Simulation summary

compound, space group, case, method, remark, CQ(¹¹⁵In) [MHz], spin density integrated over the atom's Voronoi cell [electrons]
cubic indium oxide, -, "interstitial fluorine complexed with nitrogen incorporated on the oxygen sublattice, charge -1, spin 1/2, about C1 symmetry, nucleus: In with 5 O at 2.12 to 2.27 Å and 1 F at 2.22 Å, 2.57 Å from the atom with the most spin", r2SCAN on HSE06 geometries, "a lower, rearranged state exists", -130, 0.011
IGZO, No. 10, "zinc-on-indium antisite defect, Ga and Zn ordered in rows, charge +1, spin 1, on the In site with 6 O at a mean 2.19 Å, about Cs symmetry, nucleus: In with 6 O at 2.16 to 2.23 Å, 3.86 Å from the atom with the most spin, mean of 2 alike", PBEsol on HSE06 geometries, -, 143, -0.001